Computed values

Crystal & Space group & System & Theory & Remark & Result \\
\hline
wurtzite AlN & P63mc & Ti on Al's site, with the pure elements as reservoirs & rev-vdW-DF2 with HSE06 band edges & not checked against measurements & formation energy ΔE$_f$ with the Fermi level at the center of the bandgap 0.57 eV; stable charge state q at midgap E$_F$ 1 e \\
InP & - & interstitial B atom (B$_{\mathrm{i}}$), at the chemical-potential limit giving the lowest formation energy, Δμ(B) = -0.28 eV (elemental reference) & r2SCAN+rVV10 with HSE06 band edges & a lower state may be missing; not checked against measurements & formation energy ΔE$_f$ with the Fermi level at the center of the bandgap 3.63 eV \\
hafnon (HfSiO$_4$) & - & Ta at the Hf position (TaHf), atoms exchanged with reservoirs of the pure elements & rev-vdW-DF2 with HSE06 band edges & not checked against measurements & formation energy ΔE$_f$ with the Fermi level at the center of the bandgap 2.51 eV; stable charge state q at midgap E$_F$ 1 e \\
wurtzite CdS & P6$_3$mc & Si at the S position (SiS), atoms exchanged with reservoirs of the pure elements & r2SCAN+rVV10 with HSE06 band edges & not checked against measurements & formation energy ΔE$_f$ with the Fermi level at the center of the bandgap 4.52 eV; stable charge state q at midgap E$_F$ 0.00 e \\
zinc-blende GaAs & F-43m & H on As's site, with the pure elements as reservoirs & r2SCAN with HSE06 band edges & not checked against measurements & formation energy ΔE$_f$ with the Fermi level at the center of the bandgap 3.35 eV; stable charge state q at midgap E$_F$ 0.00 e \\
GeSi$_3$ & P-4m2 & Al at the Ge position (AlGe), ordered alloy, chemical potentials referenced to the elemental phases & HSE06 & not checked against measurements & formation energy ΔE$_f$ with the Fermi level at the center of the bandgap 0.71 eV; stable charge state q at midgap E$_F$ -1 e; formation energy in the 0 charge state with the Fermi level at the valence band maximum 0.99 eV; formation energy in the -1 charge state with the Fermi level at the valence band maximum 1.17 eV \\
2H-WSe2 & P63/mmc & interstitial Cu, with the pure elements as reservoirs & HSE06 & a lower state may be missing; not checked against measurements & formation energy ΔE$_f$ with the Fermi level at the center of the bandgap 1.41 eV; stable charge state q at midgap E$_F$ 1 e; formation energy in the +1 charge state with the Fermi level at the valence band maximum 0.65 eV \\
B-Ta$_2$O$_5$ & - & Ca at the Ta position (CaTa), atoms exchanged with reservoirs of the pure elements & HSE06 & a hybrid suits this metal reservoir poorly; not checked against measurements & formation energy ΔE$_f$ with the Fermi level at the center of the bandgap 4.71 eV; stable charge state q at midgap E$_F$ -3 e; formation energy in the -1 charge state with the Fermi level at the valence band maximum 8.99 eV; formation energy in the -2 charge state with the Fermi level at the valence band maximum 10.31 eV; formation energy in the -3 charge state with the Fermi level at the valence band maximum 11.85 eV \\
zinc-blende InSb & F-43m & P on In's site, with the pure elements as reservoirs & r2SCAN+rVV10 with HSE06 band edges & an unsure finite-size correction; a lower state may be missing; not checked against measurements & formation energy ΔE$_f$ with the Fermi level at the center of the bandgap 1.96 eV; stable charge state q at midgap E$_F$ 1 e \\
Si & - & substitutional Pd impurity (PdSi), atoms exchanged with reservoirs of the pure elements & HSE06 & a hybrid suits this metal reservoir poorly; not checked against measurements & formation energy ΔE$_f$ with the Fermi level at the center of the bandgap 1.21 eV; stable charge state q at midgap E$_F$ 0.00 e; formation energy in the 0 charge state with the Fermi level at the valence band maximum 1.21 eV; formation energy in the -1 charge state with the Fermi level at the valence band maximum 2.09 eV \\
rutile (TiO$_2$) & - & interstitial Cl atom (Cl$_{\mathrm{i}}$), atoms exchanged with reservoirs of the pure elements & HSE06 & a lower state may be missing; the guest may have taken a host atom's site; not checked against measurements & formation energy ΔE$_f$ with the Fermi level at the center of the bandgap 4.60 eV; stable charge state q at midgap E$_F$ 1 e; formation energy in the +1 charge state with the Fermi level at the valence band maximum 2.90 eV; formation energy in the -1 charge state with the Fermi level at the valence band maximum 6.78 eV \\
AlAs & - & Ba at the Al position (BaAl), atoms exchanged with reservoirs of the pure elements & r2SCAN with HSE06 band edges & not converged with the cell's size; not checked against measurements & formation energy ΔE$_f$ with the Fermi level at the center of the bandgap 1.85 eV; stable charge state q at midgap E$_F$ 0.00 e \\
CuAu-ordered AlGaAs$_2$ & P-4m2 & W at the Al position (WAl), alloy with ordered site occupancies, growth conditions best suited to forming the defect, μ_W − μ_W(elemental) = 0 eV, μ_Al − μ_Al(elemental) = -1.09 eV & r2SCAN with HSE06 band edges & not checked against measurements & formation energy ΔE$_f$ with the Fermi level at the center of the bandgap 2.68 eV \\
rhombohedral YOF & R-3m & interstitial Ti, with the pure elements as reservoirs & r2SCAN with HSE06 band edges & a lower state may be missing; not checked against measurements & formation energy ΔE$_f$ with the Fermi level at the center of the bandgap 1.04 eV; stable charge state q at midgap E$_F$ 2 e \\
α-GeTe & - & Be at the Ge position (BeGe), atoms exchanged with reservoirs of the pure elements & HSE06 & not checked against measurements & formation energy ΔE$_f$ with the Fermi level at the center of the bandgap -0.04 eV; stable charge state q at midgap E$_F$ 0.00 e; formation energy in the 0 charge state with the Fermi level at the valence band maximum -0.04 eV \\
cubic Sc2O3 & Ia-3 & Zr on Sc's site, on the 8a site with 6 O neighbours at a mean 2.12 Å, with the pure elements as reservoirs & rev-vdW-DF2 with HSE06 band edges & not checked against measurements & formation energy ΔE$_f$ with the Fermi level at the center of the bandgap -0.01 eV; stable charge state q at midgap E$_F$ 1 e \\